Q: What does MACE-MPA-0 (machine-learned potential) give for VCrB4 [Immm]?
A: The transverse speed of sound in a polycrystal is 6.425 km/s and the elastic Debye temperature is 1071 K.

Task: estimate the PET-MAD-S 1.6 (machine-learned potential) result for orthorhombic InB₂AlP₄ [No. 38].
Answer: transverse speed of sound in a polycrystal 4.349 km/s and elastic Debye temperature 560.5 K

Task: estimate the PET-OMat-S (machine-learned potential) result for tetragonal Ga₂Ni₅FeN₂ [No. 139].
Answer: transverse speed of sound in a polycrystal 2.809 km/s and elastic Debye temperature 425.6 K

Task: estimate the PET-OMat-S (machine-learned potential) result for Si2SeS3 [C2].
Answer: transverse speed of sound in a polycrystal 2.485 km/s and elastic Debye temperature 281.6 K

Q: What does PBE give for orthorhombic TiSiO₄ [No. 65]?
A: The transverse speed of sound in a polycrystal is 5.910 km/s and the elastic Debye temperature is 926.3 K.

Q: What does PBEsol give for InGaS2 [Pmn21]?
A: The transverse speed of sound in a polycrystal is 2.274 km/s and the elastic Debye temperature is 269.8 K.

Task: estimate the SevenNet-l3i5 (machine-learned potential) result for orthorhombic Zr₂Ca₂SO₅ [No. 31].
Answer: transverse speed of sound in a polycrystal 3.788 km/s and elastic Debye temperature 510.6 K

Q: What does PET-MAD-S 1.6 (machine-learned potential) give for monoclinic Pb₆Se₂STe₃ [No. 8]?
A: The transverse speed of sound in a polycrystal is 1.663 km/s and the elastic Debye temperature is 174.1 K.

Task: estimate the PET-MAD-S 1.6 (machine-learned potential) result for tetragonal Sn₂VNb₅ [No. 115].
Answer: transverse speed of sound in a polycrystal 2.475 km/s and elastic Debye temperature 314.4 K

Q: What does PET-OMAD-S (machine-learned potential) give for monoclinic BiPd₆Sb₃Se₄ [No. 8]?
A: The transverse speed of sound in a polycrystal is 1.355 km/s and the elastic Debye temperature is 166.9 K.

Q: What does PET-OMat-S (machine-learned potential) give for Zr2IrPdNi4Si8 [Pm]?
A: The transverse speed of sound in a polycrystal is 2.838 km/s and the elastic Debye temperature is 390.0 K.

Q: What does PET-MAD-S 1.6+D3(BJ) (machine-learned potential) give for monoclinic Cd₇MgS₄Te₂Se₂ [No. 6]?
A: The transverse speed of sound in a polycrystal is 1.728 km/s and the elastic Debye temperature is 191.7 K.